{"formula": "Sr2Au2InGa5", "sg": "C2", "xc": "r2SCAN", "mean bond length between the Au site and its 5 nearest neighbours [Å]": 2.661}